{"compound": "tetragonal CoMgY2", "space_group": "P4/mmm, tetragonal", "method": "r²SCAN", "total magnetic moment per atom [μB per atom]": 0.26}